DFT results

When Fe2CoPt in P-6m2 is calculated with SevenNet-0 (machine-learned potential) (remark: without LO-TO splitting), the highest optical phonon frequency at Γ is 261 cm⁻¹.
We ran PBEsol on Pd$_{4}$GeSi in Pmn2$_{1}$ and found that its density of states N(E) averaged over approximately E$_{F}$ ± 0.4 eV is 0.195 states/eV per atom.
We ran PBE on a sheet of TiSeTe and found that its average nearest-neighbor distance ⟨d$_{NN}$⟩ is 2.649 Å, its thickness d from the bottommost to the topmost atom is 3.384 Å, its lattice parameter along the a axis is 3.622 Å and its average nearest-neighbor distance at the 6-coordinate Ti site is 2.695 Å.
We ran SevenNet-l3i5 (machine-learned potential) on Pb$_{3}$HfZr$_{2}$O$_{9}$ in P3m1 ((0001) in-plane biaxial strain of +3%) and found that its strain energy per atom is 19.73 meV atom⁻¹ and its average in-plane stress (σ$_{xx}$ + σ$_{yy}$)/2 (tensile > 0) is 6.852 GPa.